First-principles data

formula, system, method, remark, work function (13.1 per nm²) [eV], mean Bader charge per adsorbate (13.1 per nm²) [e], work function (15.9 per nm²) [eV], mean Bader charge per adsorbate (15.9 per nm²) [e]
NH* adlayer on hexagonal MoSi2(10-11) (Si termination), cell cross-section 1.07 nm^2, rev-vdW-DF2, the surface itself rearranges, 3.10, -1.44, 3.12, -1.45